Calculated properties

Crystal; Method; Remark; Energy change on dissociation at 0 K [eV]
gas-phase dissociation BCl2(OEt)⁻ → BCl(OEt)⁻ (as loosely held pieces) + Cl; ωB97M-V//ωB97X-D3(BJ); "not checked against measurements; the ion is at best metastable; a dipole-bound anion wouldn't show in this basis"; 3.56